First-principles data

We ran HSE06 on the N_O-V_O complex in ferroelectric orthorhombic HfO2 (charge 0, spin 1/2, on the O site with 3 Hf at a mean 2.10 Å and the O site with 4 Hf at a mean 2.18 Å, about C1 symmetry, nucleus: Hf with 5 O at 2.03 to 2.24 Å and 1 N at 2.07 Å, 3.94 Å from the atom with the most spin) (remark: hardly checked against measurements for such a metal; the electron may be partly the host's own; the orbital term is left out, and may be large; the isotropic part lacks core polarization) and found that its A_iso(¹⁷⁷Hf) is 30.1 MHz and its axial hyperfine constant b of hafnium-177 with A∥ = a + 2b is 5.78 MHz.